Computed values

Task: estimate the r²SCAN result for a Zn atom (bonded to 4 O; 2.23 Å from the defect) at an O vacancy (charge +2; the missing O was bonded to 1 In and 3 Zn; nearest metals Zn at 2.2 Å, In at 2.4 Å, Zn at 2.8 Å, Ga at 3.0 Å and Zn at 3.0 Å) in amorphous mixed oxide of indium, gallium and zinc in the atomic proportions 1:3:6 (remark: not checked against measurements; a learned potential made the glass; without the cell's charged background, about 0.2 eV higher per unit of positive charge; with the core hole its sign may differ).
Answer: initial-state contribution to the Zn 1s binding energy shift from the average over Zn atoms in the defect-free film -0.08 eV and initial-state zinc 1s core-electron binding energy minus that of the same atom without the defect -0.14 eV

Task: estimate the PBEsol ΔSCF on r2SCAN+rVV10 geometries result for a surface O atom (bonded to 3 Zr, and to Zr of the adsorbate; 0.9 Å below the adsorbate-free surface's top heavy atom) beside the adsorbed product of the step O-Zr(C5H5)(NMe2)2* + H2O → O-Zr(C5H5)(NMe2)(OH)* + HNMe2 (earlier: ZrCp(NMe2)3 binds at O-H and loses NMe2 as HNMe2) on hydroxyl-covered monoclinic ZrO$_{2}$($\bar{1}$11) with a bridging OH density of 4.5 × 10¹⁴ cm⁻² (areal coverage of 0.75 per square nanometer) (remark: its lab check passed, but had no case like this; the product may have lower forms).
Answer: O 1s binding energy (referenced to the vacuum level of the adsorbate-free surface, calibrated to one measured line) 534.78 eV and O 1s relative binding energy (substrate line set to zero) -0.05 eV

Q: What does r2SCAN+rVV10//rev-vdW-DF2 give for Cu(hfac)2 adsorbed on Al-terminated θ-CuAl2(001) precovered with 3.8 CH3 per nm² (1.83 nm² cell, hfac: hexafluoroacetylacetonate) (remark: the same calculation in rev-vdW-DF2 missed its lab check on clean surfaces; the surface itself rearranges; it may split as it lands; the search may have missed a lower arrangement of the layer)?
A: The surface binding energy of the adsorbate, E$_{b}$ (negative if bound) is -6.30 eV.

Q: What does optB88-vdW//rev-vdW-DF2 give for CH$_{3}$CH(CH$_{3}$)CH$_{3}$* → CH$_{3}$C(CH$_{3}$)CH$_{3}$* + H* on the Al-terminated RuAl(100) surface (remark: not checked against measurements)?
A: The reaction energy at infinite separation of the adsorbed species is 0.06 eV.